First-principles data

| Crystal | Space group | Case | Method | Lowest zone-centre optic mode frequency (negative when imaginary) [cm-1] |
|---|---|---|---|---|
| C3H9In | P42/n | at 4.5 GPa | HSE06+D3(BJ) | -136.2 |
| Al2IrSr2 | C2/m | - | MACE-MPA-0 (machine-learned potential) | 53.49 |
| Co3Cr5 | Cmmm | - | DFT-PBEsol | 115.2 |
| Fe7Ni2 | P-31m | - | MACE-MPA-0 (machine-learned potential) | 91.83 |
| Ni2CoTi3Si3 | P3m1 | - | MACE-MPA-0 (machine-learned potential) | 71.86 |
| Ga3Y6O2 | I4/mmm | - | DFT-PBEsol | 55.98 |
| AgInSe2 | P3m1 | - | DFT-PBEsol | 24.86 |
| Ru2ScBP | Cmcm | - | MACE-MPA-0 (machine-learned potential) | 84.16 |
| InCuNiPd | Pmmm | - | DFT-HSE06 | 104.6 |
| PtRu7 | P-6m2 | - | MACE-MPA-0 (machine-learned potential) | 59.26 |
| Co6FeNi | Cmmm | - | DFT-PBEsol | 125.7 |
| GaRh2W | I4/mmm | - | MACE-MPA-0 (machine-learned potential) | 85.86 |
| Sn3Cu2Ni2 | Amm2 | - | DFT-r2SCAN | 51.28 |
| Ni2ZrSi3 | I4/mmm | - | MACE-MPA-0 (machine-learned potential) | 61.79 |
| MoNb | Pm-3m | -2% uniaxial deformation along [110] | PET-OMAD-S (machine-learned potential) | 246.7 |
| Nb5MnRh4 | P4/mmm | - | PET-OMat-S (machine-learned potential) | 37.18 |
| Mn2WMgB4 | Pmmm | - | SevenNet-l3i5 (machine-learned potential) | 97.71 |
| MoSeTe | C2/m | - | r²SCAN+rVV10 | -196.9 |
| C14H24Pb2 | C2/m | - | rVV10 | -34.93 |
| Cd5Ag | I4/mcm | - | DFT-PBEsol | 24.85 |
| PdSiS | Pca21 | - | DFT-PBEsol | 129.2 |
| Hg2Cd5Se2Te5 | R3m | - | SevenNet-l3i5+D3(BJ) (machine-learned potential) | 13.14 |
| Co7PdPt4 | P-1 | - | EAM (force field) | 76.74 |
| Pd5Zr3 | P4/mmm | - | DFT-PBEsol | 58.68 |